formula, symmetry, case, functional, result
Nb1 O4 Ti1, "P4/mmm, #123", -0.8% uniaxial strain along [001], LDA, D(E) averaged from about 0.2 eV below to about 0.2 eV above EF 0.707 states/eV per atom; spin polarization P close to the Fermi level 65.27 %; largest single-site spin moment (m_max) 0.435 Bohr magnetons
MgZnO2, P3m1, -0.5% uniaxial strain along [1-100], rigid-ion Morse (force field), strain energy 0.084 meV/atom; σ_uniaxial (tensile > 0) -0.449 GPa
Ga1 Ge2 Sb1 Te5, "P3m1, #156", -, LDA, E_form -0.11 eV atom⁻¹
C1 Hf2 N3 Ti2, "R-3m, #166", -, PET-MAD-S 1.6 (machine-learned potential), bulk modulus B 240 GPa